Calculations on one impact of a neutral 50 eV Ne atom on bare m-HfO2(-111) surface (incident along the normal, aimed at a point 0.1 Å from the highest Hf atom, on a line that passes 1.69 Å from O at the top and 0.10 Å from Hf 0.9 Å below the top, slab at 0 K) with r²SCAN molecular dynamics (remark: the pseudopotentials make the closest collision's repulsion too high; one trajectory, not a mean) yield a greatest depth of the Ne (below the host's highest atom, negative above it) of -0.22 Å, a closest approach of the projectile to any Hf atom of 1.15 Å, a closest approach of the projectile to any O atom of 1.78 Å, a greatest recoil energy of any of the slab's O atoms of 2.05 eV and a greatest recoil energy of any of the slab's Hf atoms of 16.45 eV.